Simulation summary

Task: estimate the Boltzmann equation in r²SCAN result for BaSiO$_3$ (barium metasilicate) (P6$_3$/mmc) (temperature: 300).
Answer: r2SCAN BTE lattice thermal conductivity at 300 K, averaged over x, y and z 17.89 W/(m K), r2SCAN phonon thermal conductivity κ$_{ph}$ in the direction of poorest heat conduction at 300 K 4.00 W/(m K), ratio of the largest to the smallest principal lattice thermal conductivity at 300 K calculated with r2SCAN 11.4, mean relative phonon linewidth at 300 K (r2SCAN) 2.2 % and wave-like tunneling fraction of the lattice thermal conductivity at 300 K from the Boltzmann transport equation with r2SCAN 2.66 %

Task: estimate the DFT (r2SCAN) result for Li$_3$CuS$_8$ (R$\bar{3}$).
Answer: ω$_p$,min over all directions 3.20 eV, free-carrier plasma frequency along the direction where it is highest 3.21 eV, Drude plasma frequency for E ∥ a 3.21 eV, unscreened plasma frequency along b 3.21 eV, plasma frequency ω$_p$ along c 3.20 eV and v$_F$ (rms) 3.57 10⁵ m/s